First-principles data

formula; symmetry; system; theory; result
RuCo; Pm-3m; -; GGA-PBE; "density of states N(E) averaged over approximately E_F ± 0.2 eV 1.654 states/eV per atom; mean Fermi speed 3.240 10⁵ m/s; DOS spin polarization near E_F -50.74 %; highest spin moment of any atom 1.316 μ_B"
tetragonal Ti₂NiSi; I4̄m2; using the Mn₂NiSi cell parameters; revPBE; "density of states N(E) averaged over approximately E_F ± 0.2 eV 0.685 states/eV per atom; mean Fermi speed 2.334 10⁵ m/s; highest spin moment of any atom 0.000 μ_B"
monoclinic SrCaCd₄Sb₄; C2/m; -; optB88-vdW; density of states N(E) averaged over approximately E_F ± 0.2 eV 0.029 states/eV per atom
Pb2ZrNbO6; P4/mmm; -; GGA-PBE; density of states N(E) averaged over approximately E_F ± 0.2 eV 0.346 states/eV per atom